Calculated properties

When the band of the bend of OH bonded to Si (mixed with the motion of the slab's own bonds; Si-O stretch of OH bonded to Si; 2 modes per cell) at the reacting site before the step O-H* + InMe3 → O-InMe2* + CH4 on SiO2(101) (α-cristobalite, 4.9 single silanols/nm²) (slab model with a cell area of 1.6 nm²) is calculated with GGA-PBEsol (remark: such values missed their lab check in r2SCAN+rVV10), the harmonic vibrational frequency (intensity-weighted average) is 991 cm-1.
We ran RPBE at r2SCAN's lattice on F(i)–C(Si) in c-Si (charge +1, C1 but nearly Cs symmetry, local vibrational mode: the highest of 4, mainly a stretch of Si-C) and found that its harmonic wavenumber for a supercell of 64 lattice sites with single-k-point sampling is 644 cm-1.
When the band of the rock of CH3 bonded to Si (the highest in wavenumber of 4 such; 2 modes per cell) at the reacting site after the step N-H* + SiMe3(NMe2) → N-SiMe2(NMe2)* + CH4 on (0001) surface of β-Si3N4 bearing 6.0 NH2 and 6.0 NH per square nanometer (slab model with a cell area of 1.5 nm²) is calculated with rev-vdW-DF2 (remark: such values missed their lab check in r2SCAN+rVV10; the product may have lower forms), the harmonic vibrational frequency (intensity-weighted average) is 829 cm-1.
When the band of the C-C stretch of CH bonded to two C (the 2nd highest in wavenumber of 3 such; one mode per cell) at the reacting site after the step OH* + aniline → NHPh* + H2O on hydroxylated monoclinic HfO2(-111) with terminal and bridging OH densities of 2.3 and 2.3 nm⁻² respectively (slab model with a cell area of 1.3 nm²) is calculated with rev-vdW-DF2 (remark: such values missed their lab check in r2SCAN+rVV10; the product may have lower forms), the ν̃_harm is 1337 cm-1.